DFT results

[HSE06 hybrid DFT] BaOsF6 (R-3m, No. 166), 10 GPa: magnetic moment per atom = 0.25 Bohr magnetons per atom